Calculated properties

* CoCl2(10-14), reaction Co(CH3CN)* + 2 Cl* → Co vacancy + CoCl2(CH3CN)(g) at a top Co atom (originally bonded to 5 Cl), 1.49 nm² cell: HSE06-D3(BJ)//r²SCAN+rVV10 (remark: not checked against measurements) desorption energy of the volatile etch product 2.86 eV